Q: What does r2SCAN+rVV10 with HSE06 band edges give for cubic Mg2Sn(111) grown on α-SnWO4(010)?
A: The Ev(Mg2Sn) - Ev(SnWO4) is 1.64 eV and the Ec(Mg2Sn) - Ec(SnWO4) is -0.09 eV.

Q: What does r2SCAN+rVV10 with HSE06 band edges give for hexagonal InN(11-20) grown on tetragonal MgSiAs2(101)?
A: The Ev(InN) - Ev(MgSiAs2) is -0.79 eV and the Ec(InN) - Ec(MgSiAs2) is -1.87 eV.

Q: What does r2SCAN+rVV10 with HSE06 band edges give for Fm-3m Rb2Se(111) on P4/nmm LaSF(001)?
A: The Ev(Rb2Se) - Ev(LaSF) is 2.22 eV and the Ec(Rb2Se) - Ec(LaSF) is 2.50 eV.

Q: What does r2SCAN+rVV10 with HSE06 band edges give for Fm-3m HfO2(110) on F-43m NbFeSb(110)?
A: The Ev(HfO2) - Ev(NbFeSb) is -3.98 eV and the Ec(HfO2) - Ec(NbFeSb) is 0.19 eV.

Q: What does r2SCAN+rVV10 with HSE06 band edges give for Fd-3m Si(110) on P-4m2 AlInP2(100) [zincblende (110)], fit 3 (remark: not checked against measurements)?
A: The Ev(Si) - Ev(AlInP2) is 0.47 eV and the Ec(Si) - Ec(AlInP2) is -0.60 eV.

Task: estimate the r2SCAN+rVV10 with HSE06 band edges result for orthorhombic SrSi6N8(100) grown on cubic PbS(100).
Answer: Ev(SrSi6N8) - Ev(PbS) -2.01 eV

Q: What does r2SCAN+rVV10 give for tetragonal CdSnAs2(101) grown on tetragonal CdSnP2(101), coincidence cell 3 (remark: not checked against measurements)?
A: The Ev(CdSnAs2) - Ev(CdSnP2) is 0.32 eV and the Ec(CdSnAs2) - Ec(CdSnP2) is -0.51 eV.

Q: What does r2SCAN+rVV10 with HSE06 band edges give for tetragonal ZnSiAs2(101) grown on tetragonal AgAlS2(101) (remark: this method missed its lab check)?
A: The Ev(ZnSiAs2) - Ev(AgAlS2) is 1.02 eV and the Ec(ZnSiAs2) - Ec(AgAlS2) is -0.48 eV.

Q: What does r2SCAN+rVV10 with HSE06 band edges give for cubic BP(110) grown on rhombohedral RbPrSe2(10-14) (remark: 4f levels left out)?
A: The Ev(BP) - Ev(RbPrSe2) is 0.97 eV and the Ec(BP) - Ec(RbPrSe2) is 0.41 eV.

Q: What does r2SCAN+rVV10 with HSE06 band edges give for tetragonal Sr2TiO4(001) grown on monoclinic Bi2O3(10-1)?
A: The Ev(Sr2TiO4) - Ev(Bi2O3) is -0.83 eV.

Q: What does r2SCAN+rVV10 with HSE06 band edges give for orthorhombic GdAlO3(001) grown on trigonal SiO2(10-10) (remark: 4f levels left out)?
A: The Ev(GdAlO3) - Ev(SiO2) is 1.51 eV and the Ec(GdAlO3) - Ec(SiO2) is 0.48 eV.

Q: What does r2SCAN+rVV10 with dielectric-dependent hybrid r2SCAN band edges give for cubic AlAs(111)A grown on cubic CdS(111)B, coincidence cell 3 (remark: not checked against measurements)?
A: The Ev(AlAs) - Ev(CdS) is 0.90 eV and the Ec(AlAs) - Ec(CdS) is 0.53 eV.

Task: estimate the r2SCAN+rVV10 with HSE06 band edges result for Fm-3m MgS(100) on P-4m2 AlInAs2(001) [zincblende (100)].
Answer: Ev(MgS) - Ev(AlInAs2) -1.65 eV and Ec(MgS) - Ec(AlInAs2) 0.79 eV

Q: What does r2SCAN+rVV10 with HSE06 band edges give for rhombohedral MnTiO3(0001) grown on cubic CsH(111)?
A: The Ev(MnTiO3) - Ev(CsH) is -1.66 eV and the Ec(MnTiO3) - Ec(CsH) is -1.52 eV.

Task: estimate the r2SCAN+rVV10 with HSE06 band edges result for Pn-3m Cu2O(110) on Fm-3m GeTe(110).
Answer: Ev(Cu2O) - Ev(GeTe) -0.59 eV and Ec(Cu2O) - Ec(GeTe) 1.08 eV

Q: What does r2SCAN+rVV10 with HSE06 band edges give for cubic CaS(100) grown on tetragonal SrWO4(001)?
A: The Ev(CaS) - Ev(SrWO4) is 3.09 eV and the Ec(CaS) - Ec(SrWO4) is 0.53 eV.